First-principles data

Within B3LYP-D4/C-PCM, the second saddle point on the aqueous Br$_2$ oxidation pathway of the Ga-As bond of GaCl$_2$(H$_2$O)-AsH$_2$, a cluster model of GaAs (3 further explicit waters, etchant at 1 mol/L, multistep oxidation; at this point: Ga-As breaks) is found to have an interatomic distance r(Ga-As) for the bond to the departing group of 3.508 Å and an imaginary-mode frequency ν$_i$ (magnitude) of 81 cm-1.